Q: What does DFT-PBEsol give for a (100) film of BaPd2Sb2 (about 7 Å thick, with Pt for the outermost Pd)?
A: The D(E) averaged from about 0.2 eV below to about 0.2 eV above E_F is 0.630 states/eV per atom.

Q: What does optB86b-vdW give for Sn2Au2CaSr [P-3m1]?
A: The D(E) averaged from about 0.2 eV below to about 0.2 eV above E_F is 0.317 states/eV per atom.

Task: estimate the DFT-HSE06 result for LaPdZnGa2 [I-4m2].
Answer: D(E) averaged from about 0.2 eV below to about 0.2 eV above E_F 0.506 states/eV per atom

Q: What does DFT-r2SCAN give for a (010)-oriented surface of Al5Ir6Zr [Cmmm] (6.3 Å film)?
A: The D(E) averaged from about 0.2 eV below to about 0.2 eV above E_F is 0.717 states/eV per atom.

Q: What does DFT-HSE06 give for a (001) thin film of germanium oxide (about 10 Å thick, with Te for the outermost O)?
A: The D(E) averaged from about 0.2 eV below to about 0.2 eV above E_F is 0.090 states/eV per atom.

Q: What does vdW-DF3-opt1 give for a (010)-oriented surface of Cr5V [Cmmm] (12.0 Å film)?
A: The D(E) averaged from about 0.2 eV below to about 0.2 eV above E_F is 0.798 states/eV per atom.

Q: What does DFT (LDA) give for the (010) surface of CaCuIn2 [Cmcm] (16.0 Å film)?
A: The D(E) averaged from about 0.2 eV below to about 0.2 eV above E_F is 0.339 states/eV per atom.

Task: estimate the OFR2 result for a (11-20)-oriented surface of Ru3Cr [P-6m2] (8.0 Å film).
Answer: D(E) averaged from about 0.2 eV below to about 0.2 eV above E_F 1.139 states/eV per atom

Q: What does GAM give for SnZnBa [P6_3/mmc]?
A: The D(E) averaged from about 0.2 eV below to about 0.2 eV above E_F is 0.417 states/eV per atom.

Q: What does DFT-r2SCAN give for a (0001) thin film of CoRh2 (about 13 Å thick ({111} on the underlying cubic axes))?
A: The D(E) averaged from about 0.2 eV below to about 0.2 eV above E_F is 1.267 states/eV per atom, the spin polarisation near the Fermi level is -2.32 % and the maximum local spin moment is 2.070 μB.

Q: What does DFT-PBEsol give for a (100)-oriented surface of Ag3Te [I4/mmm] (8.5 Å film)?
A: The D(E) averaged from about 0.2 eV below to about 0.2 eV above E_F is 0.135 states/eV per atom.

Task: estimate the DFT-PBEsol result for the (001) surface of Ti3V2N4 [C2/m] (6.2 Å film).
Answer: D(E) averaged from about 0.2 eV below to about 0.2 eV above E_F 0.790 states/eV per atom

Task: estimate the DFT-r2SCAN result for the (100) surface of Mn5Ge [Cmmm] (5.6 Å film).
Answer: D(E) averaged from about 0.2 eV below to about 0.2 eV above E_F 0.756 states/eV per atom, spin polarisation near the Fermi level -20.45 % and maximum local spin moment 3.648 μB

Q: What does OFR2 give for InPdCa2 [P4/mmm]?
A: The D(E) averaged from about 0.2 eV below to about 0.2 eV above E_F is 0.475 states/eV per atom and the mean Fermi speed is 6.723 10⁵ m/s.

Q: What does DFT-HSE06 give for a (10-10) thin film of Au5Ta (about 13 Å thick ({11-20} on the underlying hexagonal axes), with Cu for the outermost Au)?
A: The D(E) averaged from about 0.2 eV below to about 0.2 eV above E_F is 0.497 states/eV per atom.

Task: estimate the MS0 result for a (101)-oriented surface of Cu4Au [I4/mmm] (10.7 Å film).
Answer: D(E) averaged from about 0.2 eV below to about 0.2 eV above E_F 0.313 states/eV per atom